Simulation summary

DFT (r2SCAN) predicts that Sr2(SO3)(SO4) (Cm) (at 300 K) has a four phonon percent of heat carrying phonons scattering of 8 and a tunnelling percent of conductivity of 9.
r2SCAN+rVV10 predicts that the ytterbium chloride Yb2Cl3 (C2/m, no. 12) has a magnetic moment of 0.0 μB per atom.
DFT (r2SCAN) gives intermetallic La2RuAu (Amm2, no. 38) a quadrupole coupling size (Au) of 273 MHz and a highest NQR line (Au) of 142 MHz.
r2SCAN + spin-orbit coupling gives the zinc gallium oxide Zn2Ga2O5 (R3m, no. 160) a undoped Seebeck coefficient with scattering by density of states (900 K) of -914 μV/K.